When the complex formed by the C self-interstitial and a substitutional N impurity in cubic diamond (C) (most stable configuration of each charge state) is calculated with r2SCAN, the lowest diagonal component of the elastic dipole tensor in its principal axes, for charge state -1 and a Fermi level at the valence band edge (positive if it swells the crystal) is 8.5 eV, the intermediate principal value of the elastic dipole tensor (positive = expansive) for charge state -1, Fermi level at the VBM is 12.9 eV and the highest principal component of the elastic dipole tensor, P_max (charge state -1, Fermi level at the valence band maximum, positive for expansion of the host) is 65.4 eV.
We ran HISS on an O vacancy with 2 Al in place of Zr and Hf beside it near the interface of orthorhombic Hf0.5Zr0.5O2(100) on amorphous SiO2 (0.7 Å deep in the o-phase Hf0.5Zr0.5O2, relative to interface 1) (remark: one site in one model; includes a wider rearrangement of the stack; the same calculation in HSE06 missed its lab check) and found that its trap energy above the o-Hf0.5Zr0.5O2 valence band maximum, 0/-2 transition is 6.15 eV.
We ran r2SCAN+rVV10 on the reaction SiH2(NEt2)2 → SiH(NEt2)2* + H* (SiH2(NEt2)2 = bis(diethylamino)silane) on clean Cu(111) surface (lateral cell area: 1.48 nm²) (remark: this method missed its lab check on barriers) and found that its activation energy from the adsorbed state is 0.08 eV and its transition-state level, with the zero of energy at the separated reactants is -1.71 eV.
We ran HSE06 ΔSCF on r2SCAN+rVV10 geometries on a surface O atom (bonded to 2 Ga, and to Zn of the adsorbate; 0.3 Å below the adsorbate-free surface's top heavy atom) beside intact adsorbed ZnMe2 on clean amorphous InGaZnO4 surface (adsorbed at an areal density of 0.86/nm²) (remark: its lab check passed, but had no case like this; one small patch, and a learned potential made the glass; at best metastable, as a reacted form is lower) and found that its O 1s core-electron binding energy (CEBE) from the adsorbate-free substrate's vacuum level on a scale anchored to one measured line is 536.55 eV and its oxygen 1s core-electron binding energy shift (ΔCEBE) from the same level in the substrate is 0.50 eV.
When slip along [001] on the (010) plane of PtSi (Pnma) (cut between planes with d = 1.80 Å, axes chosen so that c > a > b) is calculated with LDA on r2SCAN geometries (remark: not checked against measurements), the γ_usf with in-plane atomic positions held fixed and relaxation along the plane normal is 1669 mJ/m².
When intact adsorbed MeSH on NiSi(010) (clean surface, Pnma indexing, b = shortest axis) (adsorbed at an areal density of 0.89/nm²) is calculated with r2SCAN on r2SCAN+rVV10 geometries (remark: the thin slab distorts; the surface is metastable, as it has a lower form; at best metastable, as a reacted form is lower), the Φ (with adsorbate) is 3.95 eV.
When the reaction [C5HF6O2]* + Hf(NMe2)4 → NMe2* + [C5HF6O2]Hf(NMe2)3* (Hf(NMe2)4 = tetrakis(dimethylamido)hafnium) at a full inhibitor layer of hexafluoroacetylacetone (enol) (bound by Hhfac + OH* → C5HO2F6* + H2O; 2.5 per nm²) on OH-terminated amorphous HfO2 (6.7 OH nm⁻²) (supercell area 1.19 nm², p_gas = 10 Pa) is calculated with transition-state theory on r2SCAN+rVV10 (remark: not checked against measurements; from a constrained structure, not a true saddle; one patch of a glass that a learned potential made; with estimated vibrations), the log10 of the pre-exponential factor for the reaction from the adsorbed state in s⁻¹ at 250 °C is 8.7 and the lg(k/s⁻¹) for the reaction starting from the adsorbed state, 250 °C is -22.8.
When a slab model of the antipolar orthorhombic Pbca ZrO2 (100) surface (free-standing, 6 cation layers) (Miller indices referred to a 10.1 × 5.3 × 5.1 Å cell, 1 H2O adsorbed per 27 Å² surface cell on each side) is calculated with r2SCAN+rVV10 (remark: not checked against measurements; sensitive to the arrangement of H; the k-mesh can miss a band edge), the average bulk-based EA of the two surfaces is 2.67 eV.
We ran r2SCAN on an In atom (bonded to 6 O at 2.06 to 2.28 Å) in amorphous InGaZnO_x (In/Ga/Zn molar ratio 3/1/2) (pristine, quenched model 2) (remark: such values missed their lab check, which had only other elements; a learned potential made the glass) and found that its C_Q (e²qQ/h) of ¹¹⁵In is 186 MHz and its asymmetry parameter of the nuclear quadrupole interaction is 0.70.
When MoN* → Mo* + N* on Mo(110) is calculated with rev-vdW-DF2, the dTS(Mo-N), breaking bond is 2.98 Å, the magnitude of the imaginary frequency at the transition state in the rigid-slab approximation is 53 cm-1, the net QTAIM charge on the adsorbate in the transition state is -1.20 e and the ZPE(TS) − ZPE(reactant state) is -0.02 eV.
We ran HISS + transition-state theory with a kT/h prefactor on a regular Al-O bond near the interface of Al2O3 on As-terminated In0.5Ga0.5As(001) (1.0 Å into the amorphous Al2O3 from interface 1, the upper As-terminated (001) face of In0.5Ga0.5As against Al2O3, total charge 0, reaction: Al-O + H2 → Al-H + H-O) (remark: one path at one site in one model; the bonds that change differ from those named; not checked against measurements) and found that its log10 of the ZPE-corrected forward rate constant in s⁻¹ at 125 °C is -14.8 and its log10 of the ZPE-corrected forward rate constant in s⁻¹ at 400 °C is -3.2.
When Hf-site Al in ZrHfO4 (Pc) (polar orthorhombic phase, Hf and Zr in alternate (001) planes, charge 0, spin 1/2, about C1 symmetry, nucleus: Hf with 7 O at 2.01 to 2.44 Å, 2.44 Å from the atom with the most spin) is calculated with HSE06 (remark: a lower, rearranged state exists; the isotropic part lacks core polarization), the A_iso(¹⁷⁷Hf) is -10.2 MHz and the ¹⁷⁷Hf dipolar HFC A_dip (A∥ = A_iso + 2A_dip) is -0.29 MHz.
We ran transition-state theory on HSE06-D3(BJ)//r2SCAN+rVV10 on the reaction N-InMe2* + NH3 → N-InMe(NH2)* + CH4 (co-reactant's ligand exchange; following N-H* + InMe3 → N-InMe2* + CH4; the grafted In is bonded to one N and two NH2 of the surface) on β-Si3N4(0001) with 6.0 NH2 and 6.0 NH per nm² (1.50 nm² cell) (remark: r2SCAN+rVV10 missed its lab check on barriers) and found that its log10 of the number of barrier crossings per second per free site from the gas at 1 Torr, 100 °C is -9.9, its log10 of the number of barrier crossings per second per free site from the gas at 1 Torr, 200 °C is -7.3, its log10 of the number of barrier crossings per second per free site from the gas at 1 Torr, 300 °C is -5.6, its log10 of the number of barrier crossings per second per free site from the gas at 1 Torr, 400 °C is -4.3, its log10 k (s⁻¹) for barrier crossing from the adsorbed state, 100 °C is -4.6 and its log10 k (s⁻¹) for barrier crossing from the adsorbed state, 200 °C is -1.1.
When the Ar + Os system (two neutral atoms in free space) (most stable electronic state found, E = 0 for the dissociated atoms) is calculated with scalar-relativistic CCSD(T) (remark: not checked against measurements), the interaction energy ΔE_int at 0.5 Å is 1852.7 eV, the interaction energy ΔE_int at 0.6 Å is 1027.1 eV, the interaction energy ΔE_int at 0.7 Å is 606.2 eV, the interaction energy ΔE_int at 0.8 Å is 366.2 eV and the interaction energy ΔE_int at 0.9 Å is 224.7 eV.
We ran transition-state theory with Eckart tunneling on PBE0-D3(BJ)//ωB97X-D3(BJ) on the gas-phase ligand exchange RhCl(CO)2 + SiH(CH3)3 → RhH(CO)2 + SiCl(CH3)3 (remark: not checked against measurements; overstated, as the saddle lies below the reactants) and found that its base-10 logarithm of the limiting high-pressure rate constant k∞ in cm³ molecule⁻¹ s⁻¹ at 100 °C is -9.5, its base-10 logarithm of the limiting high-pressure rate constant k∞ in cm³ molecule⁻¹ s⁻¹ at 200 °C is -9.9, its base-10 logarithm of the limiting high-pressure rate constant k∞ in cm³ molecule⁻¹ s⁻¹ at 300 °C is -10.7 and its base-10 logarithm of the limiting high-pressure rate constant k∞ in cm³ molecule⁻¹ s⁻¹ at 400 °C is -11.4.
When the elementary step CH2NCH2* + * → CH2NCH* + H* on tetragonal MoSi2(112) with Si termination is calculated with rev-vdW-DF2 (remark: this method missed its lab check), the activation barrier relative to the adsorbed reactant is 1.14 eV.
When the reaction H* + H* → H2(g) (recombinative desorption; both atoms leave one Ge atom) with both atoms from the first of two neighbouring top atoms that aren't dimerised (GeH-H and GeH-H) on H-covered Ge(001)-2×1, strained by +1.5% in its plane (2.64 nm² cell) is calculated with transition-state theory on ωB97M-V//r2SCAN+rVV10 with a CCSD(T) cluster correction (remark: r2SCAN+rVV10 missed its lab check on barriers), the log10 of the rate constant in s⁻¹ at 300 °C is -1.8, the log10 of the rate constant in s⁻¹ at 400 °C is 0.5 and the log10 of the rate constant in s⁻¹ at 500 °C is 2.2.
We ran r2SCAN+rVV10 on the reaction Si-CH3 + HCl → Si-Cl + CH4 of one molecule with one Si-CH3 bond in carbon-doped oxide (SiCOH) with one CH3 for every three Si (amorphous Si30C10O55H30 model) (a single 1.84 Å bond, picked for its low TS energy, between the attacked Si (bound to 3 O, 1 C) and the leaving C (bound to 3 H, 1 Si, angles to the bond 111°, 111°, 111°)) (remark: barely checked against measurements; the glass is a bond-switching model; probably about 0.2 eV too low, to judge by coupled cluster on molecules) and found that its barrier height ΔE‡ relative to the infinitely separated molecule and glass is 1.49 eV and its ΔE‡ relative to the molecule's lowest minimum beside the bond is 1.95 eV.
When H atom transfer from adsorbed AlH2(CH3) to the Al-terminated Al3Ti(110) surface, leaving AlH(CH3)* is calculated with optB88-vdW//rev-vdW-DF2 (remark: this method puts whole depositions too far uphill), the reaction energy relative to isolated adsorbed species, without coadsorbate interactions is 0.10 eV.
We ran r2SCAN-D4//ωB97X-D3(BJ) on the gas-phase dissociation Rh(C5Me5)(cod) → Rh(cod) + C5Me5 (cod: 1,5-cyclooctadiene) (remark: not checked against measurements) and found that its dissociation energy at 0 K is 3.81 eV.
We ran HSE06 on r2SCAN geometries on an O atom (neighbours Ga at 1.82 Å (which has 3 O), Ga at 1.87 Å (5 O), Ga at 1.89 Å (5 O); 3.2 Å from the defect) at an O vacancy (charge +1; the missing O was bonded to 3 Ga; nearest metals Ga at 1.8 Å, Ga at 1.9 Å, Ga at 2.2 Å, Ga at 3.4 Å and Ga at 3.5 Å) in Ga2O3 in the amorphous phase (remark: a learned potential made the glass; this form is never the stable one in HSE06) and found that its s-projected atomic spin population (PAW sphere) is 0.006 electrons and its p component of the local spin magnetization in the PAW sphere is 0.036 electrons.
We ran PBEsol ΔSCF on r2SCAN+rVV10 geometries on an F atom (in C4HF6; bonded to C; F-C 1.31 Å; one of 2 alike) of reacted hexafluorobutadiene (turned into C4HF6 (with H from the slab, on Ru)) on Ru(0001), with a full layer of H in fcc hollows (coverage 0.99 per nm²) (remark: its lab check passed, but had no case like this; other products may be lower) and found that its F 1s core-level binding energy (CLBE, Fermi-level reference, aligned to one measured peak) is 687.60 eV.
When HfCl4 adsorbed on a full inhibitor layer of bis(dimethylamino)dimethylsilane (bound by SiMe2(NMe2)2 → SiC6H17N2* + ½ H2; 1.2 per nm²), less one molecule per cell, on clean Pt(111) surface (supercell area 1.67 nm², p_gas = 10 Pa) is calculated with transition-state theory on r2SCAN+rVV10 (remark: not checked against measurements; a better pose may have been missed; with estimated vibrations), the log10 of the equilibrium fractional coverage of the molecular (non-dissociated) precursor state at 250 °C, ignoring its reactions is 0.0.
We ran PBE0-D3(BJ)//ωB97X-D3(BJ) on the gas-phase dissociative ionization e⁻ + SnMe(OH)2 → Sn(OH)2⁺ + CH3 + 2 e⁻ (remark: not checked against measurements) and found that its Eth (thermochemical, 0 K) is 10.16 eV.